Calculated properties

Crystal  Symmetry  Method  Result
ZnIr2Sn2  P-3m1  DFT-r2SCAN  calculated bandgap 0.00 eV
Pb2Zn3CdO6  C2  AM05  enthalpy of formation -1.15 eV per atom